Computed values

Within optB88-vdW on rev-vdW-DF2 geometries, an ordered monolayer of the phosphonic acid C18H39O3P (R-PO(OH)2 → RPO3H* + ½ H2, R = octadecyl) on bare Cu(100) (3.94 molecules per nm², 1 per cell) (remark: not checked against measurements; noisy by about 0.05 eV) is found to have a work function of the unfunctionalized surface of 4.88 eV.